Computed values

compound; space group; system; functional; remark; result
Fe3RhNi8; C2/m; -; PBEsol; -; "density of electronic states g(E) within roughly 0.4 eV on either side of the Fermi level 0.907 states/eV per atom; spin polarization P close to the Fermi level -46.57 %; maximum local spin moment 2.854 μ_B"
Hf4GaO8; #216; -1.5% biaxial strain in the (001) plane, other dimensions held; vdW-DF3-opt2; -; density of electronic states g(E) within roughly 0.4 eV on either side of the Fermi level 0.222 states/eV per atom
Ni3Cd; #139; spins ferromagnetic; WC; -; "density of electronic states g(E) within roughly 0.4 eV on either side of the Fermi level 1.317 states/eV per atom; spin polarization P close to the Fermi level -30.89 %; maximum local spin moment 0.329 μ_B"
Sc6CrIr5; #71; -; LDA; -; "density of electronic states g(E) within roughly 0.4 eV on either side of the Fermi level 0.567 states/eV per atom; spin polarization P close to the Fermi level -36.18 %; maximum local spin moment 2.813 μ_B"
Mn23C6; Fm-3m; -; r2SCAN; doubtful; "density of electronic states g(E) within roughly 0.4 eV on either side of the Fermi level 0.699 states/eV per atom; spin polarization P close to the Fermi level 6.24 %; maximum local spin moment 3.489 μ_B"
MnPdSb4; #10; spins up-up-down-down; HSEsol; -; "density of electronic states g(E) within roughly 0.4 eV on either side of the Fermi level 0.357 states/eV per atom; maximum local spin moment 3.191 μ_B"
Y4SnPTe2; #65; P2/m order with 62% unlike pairs; HSEsol; -; density of electronic states g(E) within roughly 0.4 eV on either side of the Fermi level 0.294 states/eV per atom
NbRe3S2Se6; #187; -; rev-vdW-DF2; -; "density of electronic states g(E) within roughly 0.4 eV on either side of the Fermi level 0.854 states/eV per atom; spin polarization P close to the Fermi level 4.44 %; maximum local spin moment 0.274 μ_B"
Y6As5S; #12; +3% biaxial strain in the (001) plane; SCAN+rVV10; -; density of electronic states g(E) within roughly 0.4 eV on either side of the Fermi level 0.172 states/eV per atom
UMo6S8; R-3; +2% biaxial strain in the (10-10) plane; PBEsol; -; "density of electronic states g(E) within roughly 0.4 eV on either side of the Fermi level 0.550 states/eV per atom; spin polarization P close to the Fermi level 71.92 %; ΔE vs. the undeformed cell 9.380 meV atom⁻¹; direction-averaged in-plane stress σ_ip (positive for tension) 4.212 GPa"
HfZr2CrC4; P1; Cm order; HSE06; -; "density of electronic states g(E) within roughly 0.4 eV on either side of the Fermi level 0.191 states/eV per atom; spin polarization P close to the Fermi level 52.05 %; maximum local spin moment 2.467 μ_B"
Zn6Se5Te; #164; -; vdW-DF-C09; -; density of electronic states g(E) within roughly 0.4 eV on either side of the Fermi level 0.181 states/eV per atom
CrNi3; #139; -; HSE06; -; "density of electronic states g(E) within roughly 0.4 eV on either side of the Fermi level 0.427 states/eV per atom; spin polarization P close to the Fermi level -32.53 %; maximum local spin moment 3.621 μ_B"
Cd5NiO6; #157; -; optB88-vdW+U; doubtful: the run may have ended in a false, metastable or unconverged electronic or spin state; "density of electronic states g(E) within roughly 0.4 eV on either side of the Fermi level 0.198 states/eV per atom; spin polarization P close to the Fermi level -82.80 %; maximum local spin moment 1.788 μ_B"
Y5Nb2O12; #12; -; PBEsol; -; density of electronic states g(E) within roughly 0.4 eV on either side of the Fermi level 0.076 states/eV per atom
Sn4S2OSe3Te2; #6; +2.4% biaxial strain in the (001) plane; r²SCAN+rVV10; -; "density of electronic states g(E) within roughly 0.4 eV on either side of the Fermi level 0.181 states/eV per atom; ΔE vs. the undeformed cell 9.660 meV atom⁻¹; direction-averaged in-plane stress σ_ip (positive for tension) 2.552 GPa"